Calculated properties

interphase-boundary diffusion of P along coincidence-matched Ru(0001)/N-terminated TiN(111), domain-matched at 16:13 surface unit cells, 13.9° twist, TiN carrying strains of 0.3% and 0.3%; PBEsol (remark: the same calculation in r2SCAN missed its lab check; an idealized interface); energy difference between substitutional P and the most stable state of P there: 0.00 eV; energy difference between the substitutional P–vacancy pair on Ru sites and the most stable state of P there: 1.11 eV; interstitial or interstitialcy P defect energy, with the most stable P state there as zero: 1.41 eV